Simulation summary

Within LDA, MgGa2H8 [P-3m1] is found to have an average volume per atom of 11.6 Å³/atom.
NiCd4 [I4/mmm] was studied in PBE, where its average volume per atom equals 22.8 Å³/atom.